Calculated properties

Q: What does optB88-vdW//r²SCAN+rVV10 give for the reaction Hf(NEtMe)4 → Hf(NEtMe)3* + NEtMe* (Hf(NEtMe)4 = tetrakis(ethylmethylamido)hafnium) at a full inhibitor layer of butanethiol (bound by BuSH → C4H9* + S* + ½ H2; 2.7 per nm²) on bare tungsten(110) (1.48 nm² of surface per supercell) (remark: not checked against measurements; the inhibitors move aside, over an unknown barrier)?
A: The energy of the transition state with respect to the separated reactants is 0.86 eV, the transition-state destabilization by the inhibitor (positive if raised), inhibited minus uninhibited surface at their respective best sites is 3.54 eV and the reaction energy with the products still adsorbed, referenced to the separated reactants is 0.48 eV.

Q: What does ωB97M-V//r²SCAN+rVV10 give for the reaction O-H* + Ru(chd)(CO)3 → O-Ru(CO)3(chd·H)* (Ru(chd)(CO)3 = tricarbonyl(1,3-cyclohexadiene)ruthenium) at a full inhibitor layer of (dimethylamino)trimethylsilane (bound by SiMe3(NMe2) + H* → SiC3H9* + C2H7N; 2.8 per nm²) on amorphous SiO₂ surface with an OH density of 4.1 nm⁻² (1.45 nm² of surface per supercell) (remark: not checked against measurements; from a constrained structure, not a true saddle; one patch of a glass that a learned potential made; the slab has a lower form)?
A: The energy of the transition state with respect to the separated reactants is 4.14 eV, the activation energy from the adsorbed state is 4.77 eV and the transition-state destabilization by the inhibitor (positive if raised), inhibited minus uninhibited surface at their respective best sites is 4.24 eV.